Simulation summary

low-density amorphous InGaZnO4 (4.75 g/cm³), In atom (bonded to 5 O; 2.55 Å from the defect) at interstitial H (charge +1; as a hydroxyl; nearest metals Zn at 2.5 Å, In at 2.6 Å, Ga at 2.6 Å, Zn at 2.6 Å and Zn at 2.8 Å)
functional: LAK on r2SCAN geometries
remark: such values missed their lab check, which had only other elements; a learned potential made the glass; includes a lasting rearrangement of the glass
¹¹⁵In quadrupolar coupling constant C_Q: 175 MHz